Compound & Space group & Method & Remark & Enthalpy of mixing ΔH_mix from the Immm end members Mg4CuSe5 and Ca4CuSe5 [meV/atom] \\
\hline
calcium magnesium copper selenide Ca2Mg2CuSe5 & Imm2 & PET-MAD-S 1.6 (machine-learned potential) & doubtful: the cell and its end members may not have kept one structure & 21.64 \\